First-principles data

Formula, Method, Remark, Result
single adsorbed Cu atom on Cu(111) surface-alloyed with Ga to 25% of the top layer, RPBE, not checked against measurements; the added element's arrangement is assumed, lowest hopping diffusion barrier 0.147 eV
a single Cu adatom on one layer of pseudomorphic Re on Ru(0001), PBEsol, not checked against measurements; the added element's arrangement is assumed, lowest hopping diffusion barrier 0.140 eV
single adsorbed W atom on W(110) surface-alloyed with Al to 25% of the top layer, PBEsol, not checked against measurements; the added element's arrangement is assumed, lowest hopping diffusion barrier 1.851 eV
single Mo adatom on Ta(110) covered by one pseudomorphic Ru layer, RPBE, "not checked against measurements; a lower route may have been missed; the adatom is metastable, as it's lower once it enters or rearranges the surface; it may sink or react before it hops; the clean slab's structure differs between functionals; the added element's arrangement is assumed", lowest hopping diffusion barrier 0.505 eV; adatom migration barrier for hopping in the second most favourable direction 0.505 eV
"a single Rh adatom on Mo(110), with half a layer of O in threefold hollows (2×1)", rev-vdW-DF2, "the same calculation in r2SCAN+rVV10 missed its lab check on barriers; the adatom is metastable, as it's lower once it enters or rearranges the surface", lowest hopping diffusion barrier 0.825 eV; adatom migration barrier for hopping in the second most favourable direction 1.381 eV